First-principles data

Crystal; System; Functional; Remark; Length of the F–W bond [Å]; F–Si bond length to the surface [Å]; Vertical position with respect to the top non-H surface atom prior to adsorption [Å]
bare β-Si3N4(0001); "F atom (in F4W; bonded to W, and to Si of the surface) of reacted WF6 (split into F4W (on N and Si) and 2 × F (on Si)), coverage 0.67 per nm²"; r²SCAN+rVV10; "the surface is metastable, as it has a lower form; other products may be lower"; 2.10; 1.70; 1.1